Computed values

DFT (r2SCAN) run on CuMnPtS4 (space group Imma, orthorhombic) finished: volume = 18 A^3/atom
DFT (r2SCAN) run on Hf2Pt9Cu (space group P4/mmm, tetragonal) finished: average Bader charge of Hf = 2.00 e, average Bader charge of Pt = -0.49 e, average Bader charge of Cu = 0.45 e